Simulation summary

Within DFT (PBEsol), a (110) thin film of ZnAu$_2$Y$_3$ (approximately 13 Å thick) is found to have a vacuum work function of 3.44 eV. A $\mathrm{Pb_{Bi}}$ center in hexagonal BiGa$_5$Sr$_5$ [No. 187] (1 out of 4) was studied in r2SCAN+SOC, where its density of electronic states g(E) within roughly 0.4 eV on either side of the Fermi level equals 0.248 states/eV per atom. Within DFT (PBEsol), orthorhombic SnZn$_5$Ca$_5$Li [No. 44] is found to have a bulk modulus B of 36 GPa. A (1 0 0)-oriented surface of tetragonal SnMgK$_2$Te$_4$ [No. 121] (slab thickness = 8.6 Å) was studied in r2SCAN meta-GGA, where its surface energy γ equals 0.19 J/m^2. A (1 0 1)-oriented surface of tetragonal PdSr$_2$ [No. 140] (slab thickness = 7.6 Å) was studied in HSE06 hybrid DFT (remark: doubtful: the cell's symmetry or starting geometry may have kept it from a lower structure), where its density of electronic states g(E) within roughly 0.2 eV on either side of the Fermi level equals 0.597 states/eV per atom. Within DFT (PBEsol), a (1 1 0)-oriented surface of tetragonal Pd$_5$Fe$_3$ [No. 123] (slab thickness = 5.7 Å) is found to have a density of electronic states g(E) within roughly 0.2 eV on either side of the Fermi level of 0.854 states/eV per atom and a highest spin moment of any atom of 3.247 Bohr magnetons. A (010) thin film of osmium ditelluride (thickness ≈ 13 Å, S substituted for the outermost Te) was studied in HSE12+SOC, where its theoretical band-gap energy equals 0.00 eV. The (010) surface of Y2Ni2Sn [Immm] (11.1 Å film) was studied in DFT-LDA, where its density of electronic states g(E) within roughly 0.2 eV on either side of the Fermi level equals 0.743 states/eV per atom.